First-principles data

compound, symmetry, system, theory, result
Ba3SrO4, "Pm-3m, cubic", under +1.5% shear between [110] and [001], PBEsol, calculated direct band gap 1.941 eV
Cd4Hg2STe5, "P3m1, trigonal", -, M08-HX, calculated direct band gap 2.474 eV
wolframite-type GaTaO4, "P2/c, monoclinic", -, evGW@r2SCAN, calculated direct band gap 6.206 eV
Mg2CdZn2O5, "R3m, rhombohedral", -, PBEsol0, calculated direct band gap 3.066 eV
Mg2STe, "R3m, rhombohedral", +3% biaxial strain parallel to (0001), PBEsol, calculated direct band gap 1.513 eV
K2PbSe2O8, R-3m, -, DSH, calculated direct band gap 7.478 eV
GaB4As3PSb, "P1, triclinic", under uniaxial strain of -1.6% in the [100] direction, PBEsol+D3, calculated direct band gap 1.918 eV
MgZn3W4O16, "P2, monoclinic", -, HSE06, calculated direct band gap 4.551 eV
ScAlN2, "R3m, rhombohedral", -, DD-RSH-CAM, calculated direct band gap 4.901 eV
Li3Nb2BiO9, "P-3m1, trigonal", -, HSE06, calculated direct band gap 3.616 eV
Zn7Se4S2Te, Cm, +3.6% shear strain between [001] and [010], HSE06, calculated direct band gap 1.851 eV; energy difference ΔE with respect to the unstrained lattice 3.737 meV atom⁻¹; τ_shear 1.449 GPa
Cd3Zn3S2Te4, Cm, "+1.5% biaxial strain in the (001) plane, other dimensions held", HSE06, calculated direct band gap 1.026 eV; energy difference ΔE with respect to the unstrained lattice 4.322 meV atom⁻¹; ⟨σ∥⟩ (tension positive) 1.552 GPa
HgHfCl6, "R-3, rhombohedral", under uniaxial strain of +4.5% in the [0001] direction, HSE06, calculated direct band gap 3.308 eV
RbC, Immm, -, WC, calculated direct band gap 3.882 eV
Zn2Sb2O7, "C2/c, monoclinic", cell parameters taken from Zn2V2O7, DD-RSH-CAM+SOC, calculated direct band gap 4.400 eV
KAgF2, "R-3m, rhombohedral", -, DD-r2SCANH+SOC, calculated direct band gap 7.807 eV